Simulation summary

When Ta-substituted R3m InGaZnO4 (Ga-site fraction 6.25%, dopant density 7.7×10²⁰ cm⁻³) (crystalline, separate Ga and Zn layers, periodic dopants (q = 0), undoped r2SCAN cell, w/o SOC) is calculated with TASK on r2SCAN geometries (remark: not checked against measurements), the εF − εc for rigid undoped-host bands at matched electron concentration is 1.326 eV and the DOS(EF) of the pristine host under equivalent rigid-band electron doping is 2.2e+21 per eV per cm³.
We ran HSE06 on a Zn atom (bonded to 4 O at 1.88 to 2.16 Å; 6.1 Å into the amorphous InGaZnO4 from the interface) in a stack of amorphous HfO2 on amorphous InGaZnO4 (remark: one small model of the interface) and found that its IAO partial charge on Zn in the ground state is 1.50 e.
When Pd2Tl [Pnma] (r2SCAN structure, axes b < a < c) is calculated with HSE06 + Boltzmann transport with a constant mean free path (remark: the same calculation in r2SCAN missed its lab check; so anisotropic that a polycrystal's value can lie far from the mean), the ordinary RH at 295 K (H ∥ a, low-field limit, negative if electron-like) is 1.42 ×10⁻¹⁰ m³/C, the low-field Hall coefficient R0 for H ∥ b at T = 295 K is -2.93 ×10⁻¹⁰ m³/C, the initial slope dρ_H/dB of the ordinary Hall resistivity at 295 K for B ∥ c (negative if electron-like) is 4.67 ×10⁻¹⁰ m³/C and the ordinary ⟨RH⟩ (295 K, B → 0, orientation average) is 1.05 ×10⁻¹⁰ m³/C.
We ran B3LYP-D4/C-PCM on aqueous C8H24O4Si4 (SMILES C[Si]1(C)O[Si](C)(C)O[Si:1](C)(C)[O:2][Si](C)(C)O1, between its mapped atoms) (before any attack) and found that its Si–O(leaving group) distance is 1.652 Å.
When interstitial Ni in zinc-blende GaP [F-43m] is calculated with DD-RSH-CAM (remark: a lower state may be missing; this method missed its lab check on levels), the 300 K emission peak width (FWHM) for capture of a CBM electron by the +2 charge state is 0.23 eV.
We ran r2SCAN ΔSCF on r2SCAN+rVV10 geometries on a C atom (in C3H9Si; bonded to 3 H and Si, and to Al of the surface) of reacted SiMe3Cl (split into C3H9Si (on Al and N) and Cl (on Al)) on bare AlN(10-10) surface (coverage 1.08 × 10¹⁴ cm⁻²) (remark: not checked against measurements; other products may be lower) and found that its C 1s XPS chemical shift vs. C bonded to 3 H and one Si in gas-phase TMCS is -0.39 eV, its initial-state part of the C 1s shift (relative to C bonded to 3 H and Si in gaseous SiMe3Cl) is 1.14 eV and its final-state (screening) part of the C 1s shift (relative to C bonded to 3 H and Si in gaseous SiMe3Cl) is -1.53 eV.
We ran harmonic transition-state theory on r2SCAN+rVV10//rev-vdW-DF2 on RuO2(ads) → RuO(ads) + O(ads) on Ru(0001) at an O precoverage of 3.9 nm⁻² (1.02 nm² surface supercell) (remark: the same calculation in rev-vdW-DF2 missed its lab check on clean surfaces' barriers; the layer rearranges into a higher form than its reference, and a lower one may exist) and found that its log₁₀ of the forward rate constant kf (s⁻¹) at 200 °C is 7.1, its log₁₀ of the forward rate constant kf (s⁻¹) at 300 °C is 8.1, its log₁₀ of the forward rate constant kf (s⁻¹) at 400 °C is 8.8 and its base-10 logarithm of the per-site reverse rate constant in s⁻¹ at 300 °C and unit coverages is 9.5.
We ran HSE06 on a Zr atom (bonded to 6 O at 1.97 to 2.14 Å; 1.1 Å into the amorphous ZrO2 from the interface) in a stack of amorphous ZrO2/amorphous Al2O3 heterostructure (remark: one small model of the interface) and found that its IAO partial charge on Zr in the ground state is 1.62 e.
When the gas-phase ion-pair formation e⁻ + W(NtBu)(NMe2) → W(NtBu)⁺ + NMe2⁻ + e⁻ is calculated with r2SCAN-D4//ωB97X-D3(BJ) (remark: not checked against measurements; a ground state's spin is unsure), the reaction threshold energy from thermochemistry at 0 K is 9.48 eV.
We ran HSE06 ΔSCF on r2SCAN+rVV10 geometries on a surface In atom (bonded to 4 F and 3 O; 2.1 Å below the surface's top heavy atom) of surface-fluorinated (111)-oriented bixbyite In2O3 (fluorine areal density 10.1 nm⁻²) (remark: its lab check passed, but had no case like this; one of several forms of this termination) and found that its In 3d5/2 CLS relative to the substrate component is 1.06 eV.
We ran ωB97M-V//ωB97X-D3(BJ) on the gas-phase dissociation CoHF2⁻ → CoF2 + H⁻ (remark: not checked against measurements) and found that its energy change on dissociation at 0 K is 3.42 eV.
When As incorporated on the O sublattice in m-HfO2 (3-fold Hf-coordinated O site, mean distance 2.08 Å, total magnetic moment 0 μB for q = +7 and 1 μB for q = +6) is calculated with HISS (remark: it has rearranged away from the named sites; one charge is never the lowest (negative U); an unsure charge correction; the carrier changes its orbital on the way; one vibration describes it poorly; from an extrapolated curve; such barriers missed their lab check, and real ones can be far lower), the classical activation energy for electron capture at charge +7, from the CC diagram is 0.24 eV.
When Cl on O's site in amorphous In-Ga-Zn oxide (In:Ga:Zn = 1:1:2) (at an O site originally bonded to In at 2.04 Å, Zn at 2.07 Å, Zn at 2.10 Å, In at 2.17 Å) is calculated with r2SCAN (remark: a learned potential made the glass; not checked against measurements; one site in one model; includes a lasting rearrangement of the glass), the energy of the oxygen vacancy filling reaction with half a molecule of Cl2 (defect charge 0 unfilled and +1 filled, Fermi level at the conduction band minimum, negative if favoured) is -2.39 eV and the energy of the oxygen vacancy filling reaction with half a molecule of Cl2 (defect charge +2 unfilled and +1 filled, Fermi level at the conduction band minimum, negative if favoured) is -3.15 eV.
We ran PBEsol ΔSCF on r2SCAN geometries on interstitial O in beta-Ga2O3 (charge -2, atom: Ga with 5 O at 1.84 to 2.05 Å, 2.1 Å from the defect) (remark: such values missed their lab check, which had only other elements) and found that its Ga 2p binding energy shift with respect to the corresponding site in the pristine bulk is -1.04 eV and its Ga 2p core-level shift with respect to the site-averaged pristine bulk value is -0.97 eV.
When gaseous WF(NH2) (name: amidofluorotungsten) is calculated with B2GP-PLYP-D3(BJ)//ωB97X-D3(BJ) (remark: not checked against measurements; a ground state's spin is unsure), the vertical ionisation energy (VIE) is 7.60 eV, the adiabatic IP is 7.47 eV, the vertical electron affinity is 0.17 eV and the electron affinity E(optimized neutral) − E(optimized anion) is 0.80 eV.
When a C vacancy near the interface of SiO2 on 4H-SiC(11-20) (0.8 Å into the 4H-SiC from interface 2, at a site bonded to 1 O + 3 Si, Fermi level at the VBM of 4H-SiC, against graphite) is calculated with HSE06 (remark: one site in one model; not converged with the cell's size; an unsure charge correction; not checked against measurements), the defect formation energy in charge state -4 is 11.52 eV.